First-principles data

* MnFe2Al in Fm-3m, No. 225, on the lattice of MnFe2Ga: PET-OMat-S (machine-learned potential) lowest q = 0 optical phonon frequency ν_opt (minus sign if imaginary) 231.8 1/cm
* InB2As2Sb in Imm2, No. 44: r2SCAN+rVV10 electronic density of states near the Fermi level (within about 0.2 eV) 0.226 states/eV per atom
* CaLuGaSi in Amm2: r2SCAN meta-GGA room-temperature resistivity 59.5 micro-ohm cm
* HfV2S6 in P-31m, No. 162: r2SCAN meta-GGA electronic density of states near the Fermi level (within about 0.2 eV) 0.529 states/eV per atom, spin polarization near EF 97.63 %, largest atomic spin magnetic moment 1.144 μ_B
* SrLa2Zn3 in P4/mmm, No. 123: DFT (PBEsol) calculated band gap 0.00 eV
* Ta2Al3 in Fdd2, No. 43: HSE06 hybrid DFT (remark: doubtful: it includes the strain energy of another functional's geometry) formation energy per atom -0.27 eV atom⁻¹ [observed: Ta2Al3 (phase not stated): formation enthalpy -94.6 kJ/mol (298 K, Knudsen effusion mass spectrometry)]
* Ta2V3Ni in R-3m, No. 166: MACE-MPA-0 (machine-learned potential) formation energy per atom -0.15 eV atom⁻¹
* ErMo5 in P4/mmm, No. 123: PET-OMat-S (machine-learned potential) average volume per atom 17.4 Å³ per atom
* CdZn3S3Se in R3m, No. 160: Stillinger-Weber (force field) Voigt–Reuss–Hill shear modulus 37.03 GPa, Young's modulus E in the Hill approximation 96.60 GPa, c11 134.5 GPa, c12 58.08 GPa, c13 53.48 GPa, c33 141.1 GPa
* YZnCuSi2 in I-4m2, No. 119: MS2 formation energy per atom -0.41 eV atom⁻¹
* V2CP2 in C2/m, No. 12: rVV10 unit-cell edge length a 5.277 Å, b-axis length 3.045 Å, c lattice constant 7.624 Å, mass per unit volume 4.897 g/cm³, average nearest-neighbor distance ⟨dNN⟩ 2.228 Å, average distance between P and its 3 nearest neighbours 2.455 Å
* HfCuNiAl in P6_3mc, No. 186: DFT (PBEsol) c33 281.7 GPa, c44 72.56 GPa, ν_VRH 0.284, vL (polycrystal) 5.288 km/s, transverse elastic wave velocity in the polycrystal 2.904 km/s, Debye temperature (elastic) 396.1 K